Calculated properties

HSE06 run on quartz (silica) (space group P3221), Ag_Si center, charge -2, spin 1/2, about C2 symmetry, nucleus: O with 1 Si at 1.55 Å and 1 Ag at 2.19 Å, 2.19 Å from the atom with the most spin, mean of 2 alike finished: ¹⁷O A-tensor eigenvalue of smallest magnitude = -26.9 MHz, ¹⁷O HFC principal value Aii (second largest in magnitude) = -27.0 MHz, ¹⁷O principal hyperfine coupling constant (largest in magnitude) = -66.1 MHz, A_iso^core(¹⁷O) = 10.3 MHz
PBEsol + Boltzmann transport with a constant mean free path run on magnesium (space group I4/mmm), r2SCAN structure (remark: the same calculation in r2SCAN missed its lab check; in the main functional it relaxed into a higher symmetry; the lattice has imaginary phonons at 295 K in one or more functionals) finished: effective carrier density derived from the magnitude of the averaged Hall coefficient at 295 K = 16.4 ×10²² cm⁻³, Hall mobility at 295 K normalized to a 1 nm mean free path = 0.497 cm² V⁻¹ s⁻¹